1. non-crystalline InGaZnO4 formed by cooling at 3 kelvin per picosecond, O atom (bonded to 2 In and 1 Ga; 2.93 Å from the defect) at interstitial H (charge -1; as H on metal; nearest metals Ga at 1.7 Å, Zn at 1.9 Å, Ga at 2.4 Å, Ga at 2.6 Å and Ga at 3.2 Å): HSE06 on r²SCAN geometries (remark: such values missed their lab check; a learned potential made the glass; usually not the lowest form at this charge) C_Q (e²qQ/h) of ¹⁷O 5.16 MHz
2. amorphous 3:1:2 indium-gallium-zinc oxide, O atom (bonded to 2 In, 1 Ga and 1 Zn at 1.82 to 2.50 Å), no defects, quench #7: r²SCAN with semicore states (remark: such values missed their lab check; a learned potential made the glass) C_Q (e²qQ/h) of ¹⁷O -3.09 MHz